First-principles data

Compound	Symmetry	Case	Theory	Remark	Result
SnGe3	Cmcm	-	r²SCAN	-	average DOS within approximately ±0.2 eV of the Fermi level 0.023 states/eV per atom
rhombohedral TiCr₃Te₈	R3̄m, no. 166	2D slab, 1 ML	r²SCAN+rVV10	doubtful	work function 5.4 eV
Cd4HgO5	C2/m	Cl substituting for O (next to 6 Cd), 1 in 15	r²SCAN+D3(BJ)-ATM	-	substitutional energy 1.1 eV
Mg2YAu	Cmcm	(001) surface, 12.0 Å film	BEEF-vdW	-	average DOS within approximately ±0.2 eV of the Fermi level 0.721 states/eV per atom